First-principles data

r2SCAN+U run on ZnMn(SeO4)2 [I-4m2] finished: ⟨μ_spin(Mn)⟩ including induced moments = 5 Bohr magnetons